Simulation summary

formula; system; theory; remark; result
β-In0.25Ga1.75O3/β-Al0.25In0.25Ga1.5O3 on β-Ga2O3(010); -; a dielectric-dependent hybrid with spin–orbit coupling; -; "conduction band discontinuity ΔE_c (positive if higher in β-Al0.25In0.25Ga1.5O3) 0.217 eV; theoretical bandgap of β-In0.25Ga1.75O3 4.846 eV; theoretical bandgap of β-Al0.25In0.25Ga1.5O3 5.016 eV"
HfZn2/Si(100); -; r²SCAN with HSE06 band edges; this method failed its lab check; "E_c − E_F at the interface 0.25 eV; E_F − E_v at the interface 0.87 eV"
KNbO3/BaTiO3 interface, (001) orientation, at the in-plane lattice constant of KNbO3; -; a dielectric-dependent hybrid with spin–orbit coupling; -; "valence band discontinuity ΔE_v (positive if higher in KNbO3) -0.143 eV; theoretical bandgap of KNbO3 2.889 eV; theoretical bandgap of BaTiO3 3.184 eV"
In in place of Ge or Si at the interface of Si0.5Ge0.5 on Ge(001); 1.55×10¹⁴ per cm²; DFT-HSE06; the alloy is an ordered stand-in; "energy difference ΔE for Ge-site substitution in bulk-like Ge, measured from the main interface site -0.02 eV; dopant energy on the Ge lattice site in the third Ge atomic layer from the interface, relative to the primary interface site 0.00 eV; ΔE (substituting for Ge in Ge atomic layer 2, relative to the main interface site) 0.01 eV; E(Si site, bulk Si0.5Ge0.5) − E(main interface site) 0.22 eV"